DFT results

Compound, Symmetry, Case, Method, Remark, Result
RbBC8, Ama2, -, hybrid DFT (HSE06), -, calculated minimum direct band gap 0.19 eV
Au3IrOF4, P-1, -, DFT (r2SCAN), -, volume 15.2 Å³/atom
Na2WSe3S, Pnma, no spin, DFT (r2SCAN), -, E_form -0.86 eV per atom
MgW3N6, R3m, -, hybrid DFT (HSE06), -, calculated bandgap energy 2.02 eV
MnPd2, P4/mmm, (110) surface, DFT (r2SCAN), -, WF 4.53 eV
Li6MnN4, P-43m, -, DFT (r2SCAN), -, bulk modulus 71 GPa
Lu5Cu3O12, Pc, (10-1) surface, r²SCAN+U, may be polar, surface formation energy 1.10 J/m2
rock salt BaO, -, -, DD-r²SCANH with spin-orbit coupling, -, DD-r2SCANH minimum direct gap minus fundamental gap 0.00 eV
TiNb2O5, P-1, -, r²SCAN+U, -, density 5.24 g/cc
K3NaGe2Si2, Pnma, -, DFT (r2SCAN), -, E_form -0.18 eV per atom
Mn2PdBi2, Cm, -, r²SCAN+rVV10, -, net spin moment 0.77 μB per atom
MoTc2, I4/mmm, no spin, DFT (r2SCAN), -, volume 14.8 Å³/atom